{"compound": "Ta4W3", "space_group": "R-3m", "method": "EAM (force field)", "remark": "doubtful: it relaxed to a cell whose proportions differ from the given one's by over 8%", "C11 [GPa]": 208.3, "C12 [GPa]": 118.7, "C13 [GPa]": 75.63, "C33 [GPa]": 243.9, "C44 [GPa]": -27.13}